formula; symmetry; case; functional; remark; result
cathodic reaction of [SnCl2(OH)3(H2O)]⁻ with 2 H⁺ and 2 e⁻ to give [SnCl2(OH)]⁻ and 3 H2O in aqueous media; -; -; ωB97M-V/SMD//B3LYP-D4 with no outer waters; "this method missed its lab check; the method's mean absolute error on like measurements is 0.49 V"; standard electrode potential vs SHE 0.39 V
the reaction Ru(cymene)(chd)* → Ru(cyclo[CH2CHCHCHCHCH])(cymene)* + H* on Ru(0001) precovered with 0.6 cymene per nm²; -; 1.59 nm² cell, chd: 1,3-cyclohexadiene, cymene: p-cymene; harmonic transition-state theory on r2SCAN+rVV10//rev-vdW-DF2; "the same calculation in rev-vdW-DF2 missed its lab check on clean surfaces' barriers; any barrier to entering the layer is left out; may be too fast, as any rise to the separated fragments isn't counted"; log10 of the probability of reaction per impinging gas molecule at 300 °C, provided the layer does not block it 0.0
InGaZnO4 (amorphous, low density, 4.75 g/cm³); -; "Zn atom (neighbours O at 1.89, 1.91, 2.04 and 2.12 Å; nearest metal Ga at 3.05 Å; 2.32 Å from the defect) at interstitial H (charge +1; as a hydroxyl; nearest metals Zn at 2.3 Å, Zn at 2.4 Å, In at 2.6 Å, Zn at 2.7 Å and Ga at 2.9 Å)"; LAK ΔSCF on r2SCAN geometries; "not checked against measurements; a learned potential made the glass; without the cell's charged background, about 0.2 eV higher per unit of positive charge"; zinc 2p core-level binding energy minus its mean value in the film without defects 0.12 eV
TiSi; Pnma; randomly distributed Si_Ti substitutional defects, defect-to-lattice-site ratio 6.2:100, corresponding to 12% of the titanium positions; DFT-PBEsol; many defects may have changed form on relaxing; "density 4.16 g/cm3; ΔV/V0 vs. the defect-free crystal with equal site count (uncertainty ≥ 0.5 percentage points) 0.9 %"
tetragonal P42/nmc HfO2 with Al substituting 6.25% of the cation sites and F substituting 3.12% of the anion sites; -; cell and ions relaxed to zero stress, single Hf30Al2O62F2 SQS cell; DFT-r2SCAN; "not checked against measurements; the tetragonal cell is distorted, and is tetragonal only on average; the cell is held, and may deform if free; the atoms moved further after the cell was relaxed, which leaves some stress"; ε∞ (mean) 4.56
gaseous PtF⁻; -; singlet, anion of: platinum monofluoride; PBE0-D3(BJ)//ωB97X-D3(BJ); -; triplet energy relative to the singlet (without ZPE) 0.28 eV
SiMe3(NEt2) adsorbed on dried amorphous SiO2, with strained, exposed Si and 1.4 free OH per nm²; -; coverage 0.69 per nm², intact; ωB97M-V//r2SCAN+rVV10; "the same calculation in r2SCAN+rVV10 missed its lab check; one small patch, and a learned potential made the glass; the surface is metastable, as it has a lower form"; energy of adsorption, negative when adsorption is favorable -1.76 eV
reaction Ni(CH2CHCH2)(Cp)* + H* → Ni(CH2CHCH2)* + CpH* on Si-terminated NiSi2(111); -; -; harmonic transition-state theory on RPBE//rev-vdW-DF2; "the path may rise further; only an estimate, as no saddle converged"; "log10 of the forward rate constant in s⁻¹ at 200 °C, per site at unit coverages 2.1; log10 of the forward rate constant in s⁻¹ at 300 °C, per site at unit coverages 4.1; log10 of the forward rate constant in s⁻¹ at 400 °C, per site at unit coverages 5.6; 300 °C reverse rate constant per site at unit coverages, log10(k/s⁻¹) -6.6"
amorphous HfO2 with 6.7 OH per nm²; -; reaction OH* + MeSO3H → O3SMe* + H2O (MeSO3H = methanesulfonic acid), 1.19 nm² cell; r2SCAN+rVV10; "one patch of a glass that a learned potential made; other bonds change too"; bond distance of the new Hf-O bond in the final state 2.28 Å
V_O near the a-HfO2/a-InGaZn4O7 interface; -; a-InGaZn4O7 side, 4.0 Å from interface 1, local coordination 1 In + 3 Zn; HISS; "one site in one model; one charge is only metastable; the glass itself may hold the carrier; a nearby site is lower; a lower state of another sort isn't counted; not converged with the cell's size; a lower structure may be missing; the same calculation in HSE06 missed its lab check"; thermodynamic charge-state transition energy (+2/+1) measured from the valence band top of amorphous InGaZn4O7 3.52 eV
Ga-substituted Si3Ge (P-4m2, 12.5% of the Ge sublattice, dopant concentration 1.5×10²¹ cm⁻³); -; chemically ordered alloy, periodic neutral impurities, r2SCAN lattice of the undoped host, spin-orbit coupling neglected; TASK on r2SCAN geometries; not checked against measurements; "energy of the VBM above the Fermi level for the undoped host at the same hole concentration, assuming rigid bands 0.479 eV; rigid-band DOS at EF of the host at the same p-type carrier concentration 5.3e+21 per eV per cm³"
loss of one H atom from adsorbed CH3CCHCCH2 to the Al/Co-terminated CoAl(110) surface, leaving CH3CCHCCH* and H*; -; -; rev-vdW-DF2; this method missed its lab check; activation energy from the adsorbed reactant 0.20 eV
AlH2(CH3)* → AlH2* + CH3* on Al/Sc-terminated Al3Sc(111); -; -; harmonic transition-state theory on optB88-vdW//rev-vdW-DF2; the same calculation in rev-vdW-DF2 missed its lab check on barriers; "lg(k_fwd/s⁻¹) at 200 °C 3.4; lg(k_fwd/s⁻¹) at 300 °C 4.9; lg(k_fwd/s⁻¹) at 400 °C 6.0; 300 °C reverse rate constant per site at unit coverages, log10(k/s⁻¹) 7.3; log10 of the reaction probability per incident gas molecule at 300 °C 0.0"
the gas-phase reaction SiH3(OSiH3) → SiH2 + SiH3(OH); -; -; PBE0-D3(BJ); "not checked against measurements; the saddle lies below the separated products"; "enthalpy of activation at 298 K (one step) 323.3 kJ/mol; single-step entropy of the transition state relative to the reactants at 298 K and 1 bar 4 J/(mol K)"
the gas-phase oxidative addition PtCl2(CO) + H2O → PtH(OH)Cl2(CO); -; -; ωB97X-D3(BJ); -; partial charge on the product's platinum atom (Hirshfeld scheme) 0.54 e
wurtzite Al0.67Sc0.33N with Ga on 16.7% of the cation sites; -; (0001) film at 0% biaxial strain, one quasi-random Al24Sc16Ga8N48 cell, lowest unconstrained path found for polarization reversal in 48 formula units; HSE06 on r2SCAN+rVV10 geometries; not checked against measurements; polarisation switching barrier 69.1 meV per formula unit
amorphous InGaZnO_x (In/Ga/Zn molar ratio 3/1/2); -; "In atom (bonded to 5 O; 2.94 Å from the defect) at an O vacancy holding one H (charge +1; as H on metal; the missing O was bonded to 2 In and 2 Zn; nearest metals Zn at 1.9 Å, In at 2.1 Å, In at 2.9 Å, Zn at 3.1 Å and Ga at 3.1 Å)"; LAK on r2SCAN geometries; "such values missed their lab check, which had only other elements; a learned potential made the glass"; ¹¹⁵In NQCC (C_Q) 249 MHz
GaN; -; complex formed by a Ga monovacancy and a substitutional F impurity at the N site, charge 0, spin 1/2, about C1 symmetry, nucleus: N with 4 Ga at 1.94 to 1.96 Å, 2.98 Å from the atom with the most spin; PBEsol on HSE06 geometries; -; "isotropic part of the nitrogen-14 hyperfine tensor 3.22 MHz; dipolar hyperfine coupling T of ¹⁴N (A∥ = A_iso + 2T) 1.89 MHz; quadrupolar coupling constant CQ for nitrogen-14 0.10 MHz; Voronoi atomic spin population ρ 0.035 electrons"
2H-MoS2; P63/mmc; substitutional Co impurity at the Mo site; r2SCAN+rVV10 with HSE06 band edges; "a charge may not be stable; this method missed its lab check"; highest stable charge state 1 e
the gas-phase dissociation GeH2Ph⁺ → GeHPh + H⁺; -; -; ωB97M-V//ωB97X-D3(BJ); not checked against measurements; dissociation energy (T = 0 K) 8.91 eV
loss of neutral AsH3 on electron ionization of gas-phase B(AsH3) to leave B⁺ and 2 free electrons; -; -; CCSD(T)//ωB97X-D3(BJ); not checked against measurements; minimum energy thermochemically required for the reaction at 0 K 8.41 eV
gas-phase dissociation MoCpH⁺ → MoH⁺ + Cp; -; -; ωB97M-V//ωB97X-D3(BJ); not checked against measurements; dissociation energy (T = 0 K) 4.28 eV
the gas-phase dissociation PH2Me⁺ → PH2⁺ + CH3; -; -; ωB97M-V//ωB97X-D3(BJ); not checked against measurements; dissociation energy (T = 0 K) 3.79 eV
amorphous Ta2O5 surface bearing 4.7 OH groups per nm²; -; reaction O-H* + MoF6 → O-MoF5* + HF, lateral cell area: 1.27 nm²; rev-vdW-DF2//r2SCAN+rVV10; "r2SCAN+rVV10 missed its lab check on barriers; a lower path may exist; a proton moves first, over the path's highest saddle; one patch of a glass that a learned potential made; other bonds change too; the slab has a lower form"; transition-state energy (relative to the separated reactants, after a proton's move) -1.28 eV
gas-phase abstraction from SiCl(CH3)3 by SiH3 to form Si(CH3)3 and SiH3Cl; -; -; transition-state theory with Eckart tunneling on PBE0-D3(BJ)//ωB97X-D3(BJ); -; "log10 of the high-pressure-limit rate constant (cm³ molecule⁻¹ s⁻¹) at 100 °C -24.8; log10 of the high-pressure-limit rate constant (cm³ molecule⁻¹ s⁻¹) at 200 °C -22.4; log10 of the high-pressure-limit rate constant (cm³ molecule⁻¹ s⁻¹) at 300 °C -20.8; log10 of the high-pressure-limit rate constant (cm³ molecule⁻¹ s⁻¹) at 400 °C -19.6"
RuAl; Pm-3m; step along [011] on the Al-ended (100) surface, unreconstructed, one layer high, from the vicinal (5 -1 1) surface with terraces 10.5 Å wide, lowest-energy edge termination in PBEsol at midway chemical potentials, whose least coordinated atom is Al with 6 neighbours, stoichiometric, for the Al atom with 10 neighbours within 3.09 Å; DFT-PBEsol; -; "displacement u⊥ from the bulk lattice site (normal to the vicinal plane, positive outwards) 0.00 Å; mean signed deviation of bond lengths from their bulk values -0.5 %"
HfO2 in the polar orthorhombic phase (space group Pca2_1, No. 29) with uncompensated V_O on 1.56% of O sites; -; monodomain (111) film under 0% biaxial epitaxial strain, Hf32O63 cell, long axis along 1, polarization (relative to fluorite) along 3; DFT-PBEsol; not checked against measurements; piezoelectric strain coefficient d33,f of a clamped thin film, normal to the film plane -1.60 pm/V
bixbyite In2O3; Ia-3; interstitial O, charge -1, spin 1/2, about C1 symmetry, nucleus: In with 7 O at 2.15 to 2.42 Å, 2.15 Å from the atom with the most spin; DFT-HSE06; this charge is never the stable one; "¹¹⁵In nuclear quadrupole coupling constant 152 MHz; quadrupolar asymmetry parameter ηQ 0.09; Voronoi atomic spin population ρ -0.008 electrons; Ns↑ − Ns↓ in the atom's PAW sphere -0.006 electrons; PAW-sphere p spin population of the atom -0.006 electrons; atomic d spin population ρd (PAW sphere) 0.001 electrons"
isolated neutral Al–Cl diatomic system; -; lowest state found, impact parameter b = 0, vs. Ecm; scalar-relativistic CCSD(T); not checked against measurements; "r_min(E = 1 eV) 1.546 Å; r_min(E = 3 eV) 1.492 Å; r_min(E = 10 eV) 1.365 Å; r_min(E = 30 eV) 1.173 Å; r_min(E = 100 eV) 0.876 Å; r_min(E = 300 eV) 0.622 Å"
Ge; -; complex formed by a Si substitutional and a P substitutional, at the measured lattice, charge +1, atom: P with 1 Si at 2.35 Å and 3 Ge at 2.43 Å, part of the defect; DFT-r2SCAN; -; net Bader charge on P in the ground state -0.81 e
Pd substituting for Mo in free-standing monolayer 2H-MoSe2; -; -; DFT-HSE06; such values missed their lab check; "(+1/0) charge transition level above the VBM 0.45 eV; donor ionization energy (+1/0) 1.53 eV; defect level ε(+1/0) with respect to the vacuum level -5.27 eV; acceptor ionization energy (0/−1) 1.34 eV; (0/−1) charge transition level below the CBM 0.64 eV; defect level ε(0/-1) with respect to the vacuum level -4.39 eV"
clean (0001)-oriented α-Al2O3 surface; -; "C atom (bonded to 3 H and N; one of 3 alike) of intact adsorbed NMe3, θ = 0.73 nm⁻²"; PBEsol ΔSCF on r2SCAN+rVV10 geometries; -; C 1s BE (vs. E_vac of the adsorbate-free surface, one-point calibration to experiment) 291.38 eV